- carbon (C) [Fd-3m, No. 227], Se_{C} center: HSE06 emission width at 300 K (hole capture at charge +1) 0.61 eV
- SnInAu2 [Pmmn, No. 59], (011) surface plane, top layer Sn, then 2 Au: r2SCAN work function 4.56 eV
- tetragonal pentamolybdenum trisilicide [I4/mcm, No. 140], Ca in dilute solid solution: r2SCAN (remark: it replaces Mo) heat of solution at saturation 2.18 eV, change of volume 8.3 Å³ per solute atom
- SnCu3Cs2F12 [R-3m, No. 166], (0001) surface plane, top layer Cs, then 3 F and, on the other side, top layer 3 F, then 3 Cu: r2SCAN mean surface energy 0.20 J/m², empty surface states below conduction bottom 0.28 eV, mean tensile surface stress averaged over directions 0.1 N/m
- praseodymium borate (PrBO3) [Pnma, No. 62], V_{Pr} center: r2SCAN with HSE06 band edges (remark: further charges may be stable) emission width at 300 K (electron capture at charge -2) 0.83 eV
- stannite GaZn2CuSe4, Mg_{Cu} center: HSE06 transition level above valence band (+1/0) 1.78 eV, transition level below conduction band (+1/0) 0.02 eV
- AlCrTaO6 [P42nm]: r2SCAN magnetisation 0.26 T
- Co2NbGa [Fm-3m], (100) surface, ending in half a plane of Co over NbGa: r2SCAN moment within spheres of topmost atoms (Co) 1.04 μB
- BiScB2O6 [R-3, No. 148], V_{B} center, at the allowed chemical potentials that minimize its formation energy: r2SCAN with HSE06 band edges (remark: further charges may be stable) formation energy with Fermi level at valence band top (charge +2) 1.70 eV, formation energy with Fermi level at valence band top (charge +1) 2.57 eV, formation energy with Fermi level at valence band top (charge 0) 4.29 eV, formation energy with Fermi level at valence band top (charge -1) 5.76 eV, formation energy with Fermi level at valence band top (charge -2) 7.29 eV, formation energy with Fermi level at valence band top (charge -3) 8.77 eV
- Zr5GeSb3 [P6_3/mcm, No. 193], (0001) surface plane, top layer a half-occupied layer of Zr2Ge, then Zr3Sb3: r2SCAN tensile surface stress averaged over directions 1.6 N/m
- Sn2BaS5 [Pccn, No. 56], (010) surface plane, top layer BaS, then S and, on the other side, top layer S, then Sn: r2SCAN+rVV10 mean surface energy 0.56 J/m², mean tensile surface stress averaged over directions 0.5 N/m
- C5H5CoN5O3 [P-1, No. 2], (100) surface plane, top layer a half-occupied layer of H, then a half-occupied layer of N, C, H, C, a half-occupied layer of C, H, C, N, O, C, a half-occupied layer of N, a half-occupied layer of H and N, from the bulk band edges: HSE06 ionization energy 6.17 eV
- zinc-blende boron nitride, C_{B}-H_{i} associate: r2SCAN transition level above valence band (+2/+1) 0.83 eV, transition level above valence band (+1/0) 2.09 eV, transition level above valence band (0/-2) 4.97 eV
- ZnBe2S3 [Fdd2], Zn on S's site, site 16b at 0.02 0.08 0.62, in the growth that favours it most: r2SCAN with HSE06 band edges formation energy with Fermi level in mid gap 3.57 eV
- HfZrO4 [Pc], F on O's site next to Si on Hf's site, an ordered alloy: PBE0 (remark: some electrons of F_O–Si_Hf(-2) may be the host's own; some electrons of F_O–Si_Hf(-3) may be the host's own) transition level above valence band (-2/-3) 5.78 eV
- stannite copper cadmium germanium selenide, N_{Se} center, at the allowed chemical potentials that minimize its formation energy: r2SCAN with HSE06 band edges formation energy with Fermi level in mid gap 2.77 eV